Compound & Space group & Theory & Result \\
\hline
orthorhombic CsNdZnSe3 & Cmcm & r2SCAN+rVV10 & band centre from the valence band top (filled shells, Se 4p) -1.60 eV \\
monoclinic CsTlCdSe2 & C2/m & r2SCAN+rVV10 & band centre from the valence band top (filled shells, Cd 4d) -8.01 eV; electrons per atom (filled shells, Se 4p) 5.0; band centre from the valence band top (filled shells, Se 4p) -1.63 eV \\
monoclinic Rb2PbSn2S4 & C2/m & r2SCAN+rVV10 & band centre from the valence band top (filled shells, Sn 5s) -6.41 eV; electrons per atom (filled shells, Sn 5p) 2.0; electrons per atom (filled shells, S 3p) 4.8; band centre from the valence band top (filled shells, S 3p) -2.83 eV \\
KLiPbSe2 & C2/m & r2SCAN+rVV10 & band centre from the valence band top (filled shells, Se 4p) -1.46 eV \\
Tl2CuBrCl3 & Cmmm & r2SCAN+U+rVV10 & band centre from the valence band top (filled shells, Br 4p) -2.06 eV; electrons per atom (filled shells, Cl 3p) 5.5; band centre from the valence band top (filled shells, Cl 3p) -2.36 eV \\
trigonal RbMgAsCl6 & P312 & r2SCAN+rVV10 & band centre from the valence band top (filled shells, Cl 3p) -1.98 eV \\
CsNaPbCl6 & P312 & r2SCAN+rVV10 & band centre from the valence band top (filled shells, Cl 3p) -0.79 eV \\
monoclinic RbSbCl4 & P21/c & r2SCAN+rVV10 & band centre from the valence band top (filled shells, Cl 3p) -1.71 eV \\
monoclinic Cs2CeAg2S4 & C2/m & r2SCAN+rVV10 & band centre from the valence band top (filled shells, Ce 4f) -1.10 eV; electrons per atom (filled shells, S 3p) 4.8; band centre from the valence band top (filled shells, S 3p) -2.23 eV \\
KLaNb6Cl18 & R3 & r2SCAN+rVV10 & band centre from the valence band top (filled shells, Nb 4d) -3.20 eV; electrons per atom (filled shells, Cl 3p) 5.3; band centre from the valence band top (filled shells, Cl 3p) -4.37 eV \\
rhombohedral RbCeSeS & R3m & r2SCAN+rVV10 & band centre from the valence band top (filled shells, Se 4p) -2.60 eV; electrons per atom (filled shells, S 3p) 4.9; band centre from the valence band top (filled shells, S 3p) -3.02 eV \\
wurtzite InSb & P63mc & r2SCAN+rVV10 & band centre from the valence band top (filled shells, Sb 5p) -2.59 eV \\